{"compound": "Hf3Pd2In3", "space_group": "P-62m", "method": "r²SCAN", "B0 [GPa]": 125}
{"compound": "omega-Nb", "space_group": "P6/mmm", "method": "r²SCAN", "number of 4d electrons per niobium atom in filled states": 4.2, "EF-referenced center of mass of the occupied Nb 4d partial DOS [eV]": -1.88}